Simulation summary

Cs2SrV3F12 (C2/m) by r²SCAN+U → avg. Bader vol. (Cs) 37.0 Å^3, avg. Bader vol. (Sr) 16.8 Å^3, avg. Bader vol. (V) 8.5 Å^3, avg. Bader vol. (F) 15.2 Å^3
Sc5Si2Bi (I4/mcm) by DFT (r2SCAN) → volume per atom 21.3 Å³ per atom
Al₄Au₃PdY₂ (P-4m2) by DFT (r2SCAN) → CIE 1976 lightness 77, a* value 7, b* 9, CIELAB chroma C* 12
ReTiCa₂O₆ (P2₁/m) by r²SCAN+U → magnitude of the Re quadrupole coupling constant 177 MHz, highest ν_NQR(Re) 52.7 MHz